According to r2SCAN+rVV10, a shorted metal-ferroelectric-metal structure of Pca2_1 Hf$_{0.5}$Zr$_{0.5}$O$_2$(001) with Mo(110) as top and bottom electrodes (8 cation planes thick, ordered alloy, bcc Mo strained to fit the film, abrupt single-domain model, polarization counted from cubic fluorite, with 1/2 O removed and 1/2 F added for each outermost cation at its top interface, at the bottom electrode) (remark: this method missed its lab check; includes any change in the interface's bonding) has a change in the electron barrier on polarization switching (pointing away from the electrode minus toward it) of 0.06 eV and an effective screening length of 0.005 Å.

According to r2SCAN+rVV10, a shorted metal-ferroelectric-metal structure of Pca2_1 HfO$_2$(111) with Ru(0001) as top and bottom electrodes (6 cation planes thick, hcp Ru strained to fit the film, abrupt single-domain model, polarization counted from cubic fluorite, with 1 O added for each outermost cation at its top interface, at the top electrode) (remark: this method missed its lab check; includes any change in the interface's bonding) has a change in the electron barrier on polarization switching (pointing away from the electrode minus toward it) of -0.03 eV and an effective screening length of -0.004 Å.

At the PBEsol with a finer k-mesh on r2SCAN+rVV10 geometries level, a shorted capacitor of polar (Pca21) ZrO2 (111) between Ru(0001) electrodes (10 cation planes thick, hcp Ru strained to fit the film, abrupt single-domain model, polarization counted from cubic fluorite) (remark: the same calculation in r2SCAN+rVV10 missed its lab check; includes any change in the interface's bonding) shows a change in the electron barrier on polarization switching (pointing away from the electrode minus toward it) of -0.22 eV.

According to PBEsol on r2SCAN+rVV10 geometries, a shorted capacitor of wurtzite GaN (0001) between NiO2-ended LaNiO3(001) electrodes (8 cation planes thick, cubic perovskite LaNiO3 strained to fit the film, single domain) (remark: the same calculation in r2SCAN+rVV10 missed its lab check; an electrode reconstructed; an interface reacted; sensitive to spin; includes any change in the interface's bonding) has a change in the electron barrier on polarization switching (pointing away from the electrode minus toward it) of 0.05 eV.

According to TASK on r2SCAN+rVV10 geometries, the MoN/o-HfO$_2$/MoN stack in short circuit ((001)-oriented Pca2_1 film, Mo-terminated (0001) electrodes) (8 cation planes thick, NiAs-type MoN strained to fit the film, abrupt single-domain model, polarization counted from cubic fluorite) (remark: the same calculation in r2SCAN+rVV10 missed its lab check; the electrode is strained by up to 5.7%; includes any change in the interface's bonding) has a change in the electron barrier on polarization switching (pointing away from the electrode minus toward it) of -0.69 eV.

At the LDA on r2SCAN+rVV10 geometries level, a shorted capacitor of polar (Pca21) Hf0.5Zr0.5O2 (111) between Pt(111) electrodes (6 cation planes thick, ordered alloy, fcc Pt strained to fit the film, abrupt single-domain model, polarization counted from cubic fluorite, with Y in place of all the outermost cations and 1/2 O removed for each outermost cation at its top interface, at the bottom electrode) (remark: the same calculation in r2SCAN+rVV10 missed its lab check; an electrode reconstructed; includes any change in the interface's bonding) shows a change in the electron barrier on polarization switching (pointing away from the electrode minus toward it) of -0.05 eV.

According to r2SCAN+rVV10, a shorted metal-ferroelectric-metal structure of Pca2_1 Hf$_{0.5}$Zr$_{0.5}$O$_2$(001) with W(110) as top and bottom electrodes (8 cation planes thick, ordered alloy, bcc W strained to fit the film, abrupt single-domain model, polarization counted from cubic fluorite, with Mo in place of all the outermost cations and 1 O added for each outermost cation at its top interface, at the top electrode) (remark: this method missed its lab check; sensitive to spin; includes any change in the interface's bonding) has a change in the electron barrier on polarization switching (pointing away from the electrode minus toward it) of -0.01 eV and an effective screening length of -0.001 Å.

According to LDA on r2SCAN+rVV10 geometries, a shorted capacitor of wurtzite Al0.67Sc0.33N (0001) between Pt(111) electrodes (8 cation planes thick, ordered alloy with zigzag chains of the rarer cation, fcc Pt strained to fit the film, abrupt single-domain model, with Ti in place of the metal of the electrode's first plane at its top interface, at the top electrode) (remark: the same calculation in r2SCAN+rVV10 missed its lab check; an electrode reconstructed; includes any change in the interface's bonding) has a change in the electron barrier on polarization switching (pointing away from the electrode minus toward it) of -0.16 eV.

At the r2SCAN+rVV10 level, a shorted capacitor of polar (Pca21) Hf0.5Zr0.5O2 (001) between Ag(111) electrodes (8 cation planes thick, ordered alloy, fcc Ag strained to fit the film, abrupt single-domain model, polarization counted from cubic fluorite) (remark: this method missed its lab check; includes any change in the interface's bonding) shows a change in the electron barrier on polarization switching (pointing away from the electrode minus toward it) of -0.58 eV and an effective screening length of -0.042 Å.

According to RPBE on r2SCAN+rVV10 geometries, the TaN/o-Hf$_{0.5}$Zr$_{0.5}$O$_2$/TaN stack in short circuit ((001)-oriented Pca2_1 film, Ta-terminated (111) electrodes) (8 cation planes thick, ordered alloy, rock-salt TaN strained to fit the film, abrupt single-domain model, polarization counted from cubic fluorite, with 1/2 O added and 1/2 H added for each outermost cation at its top interface, at the bottom electrode) (remark: the same calculation in r2SCAN+rVV10 missed its lab check; an electrode reconstructed; a band edge may be pinned at the Fermi level; includes any change in the interface's bonding) has a change in the electron barrier on polarization switching (pointing away from the electrode minus toward it) of -0.74 eV.

At the LDA on r2SCAN+rVV10 geometries level, a wurtzite Al$_{0.67}$Sc$_{0.33}$N(0001) capacitor with short-circuited Mo(110) electrodes (8 cation planes thick, ordered alloy with zigzag chains of the rarer cation, bcc Mo strained to fit the film, single domain, with Y in place of all the outermost cations at its top interface, at the top electrode) (remark: the same calculation in r2SCAN+rVV10 missed its lab check; an interface reacted; carriers spilled into the film in r2SCAN+rVV10, so barriers and fields reflect a pinned band edge, not the interface; includes any change in the interface's bonding) shows a change in the electron barrier on polarization switching (pointing away from the electrode minus toward it) of -1.80 eV.

According to r2SCAN+rVV10, a shorted Hf$_{0.5}$Zr$_{0.5}$O$_2$ FeCAP (Pca21 phase, (001) orientation) with RuAl(110) on both sides (8 cation planes thick, ordered alloy, CsCl-type RuAl strained to fit the film, abrupt single-domain model, polarization counted from cubic fluorite, with 1/2 N added for each outermost cation at its top interface, at the top electrode) (remark: this method missed its lab check; includes any change in the interface's bonding) has a change in the electron barrier on polarization switching (pointing away from the electrode minus toward it) of 0.37 eV and an effective screening length of 0.031 Å.

At the PBEsol on r2SCAN+rVV10 geometries level, a wurtzite Zn$_{0.67}$Mg$_{0.33}$O(0001) film sandwiched between Al-terminated CoAl(001) electrodes under short-circuit conditions (8 cation planes thick, ordered alloy with zigzag chains of the rarer cation, CsCl-type CoAl strained to fit the film, single domain) (remark: the same calculation in r2SCAN+rVV10 missed its lab check; an interface reacted; sensitive to the k-mesh; carriers spilled into the film in r2SCAN+rVV10, so barriers and fields reflect a pinned band edge, not the interface; includes any change in the interface's bonding) shows a change in the electron barrier on polarization switching (pointing away from the electrode minus toward it) of 0.22 eV.

At the RPBE on r2SCAN+rVV10 geometries level, a shorted capacitor of wurtzite Al0.86B0.14N (0001) between N-ended TaN(111) electrodes (8 cation planes thick, ordered alloy with zigzag chains of the rarer cation, rock-salt TaN strained to fit the film, single domain) (remark: the same calculation in r2SCAN+rVV10 missed its lab check; an electrode reconstructed; an interface reacted; includes any change in the interface's bonding) shows a change in the electron barrier on polarization switching (pointing away from the electrode minus toward it) of -0.61 eV.

According to PBEsol on r2SCAN+rVV10 geometries, a shorted capacitor of wurtzite Zn0.67Mg0.33O (0001) between Zr(0001) electrodes (8 cation planes thick, ordered alloy with zigzag chains of the rarer cation, hcp Zr strained to fit the film, single domain) (remark: the same calculation in r2SCAN+rVV10 missed its lab check; an interface reacted; carriers spilled into the film in r2SCAN+rVV10, so barriers and fields reflect a pinned band edge, not the interface; includes any change in the interface's bonding) has a change in the electron barrier on polarization switching (pointing away from the electrode minus toward it) of -0.70 eV.

According to TASK on r2SCAN+rVV10 geometries, a shorted Al$_{0.86}$B$_{0.14}$N thin-film capacitor (wurtzite structure, (0001) orientation) with WN(0001) electrodes terminated by tungsten (8 cation planes thick, ordered alloy with zigzag chains of the rarer cation, NiAs-type WN strained to fit the film, single domain) (remark: the same calculation in r2SCAN+rVV10 missed its lab check; the electrode is strained by up to 5.5%; an interface reacted; includes any change in the interface's bonding) has a change in the electron barrier on polarization switching (pointing away from the electrode minus toward it) of -0.29 eV.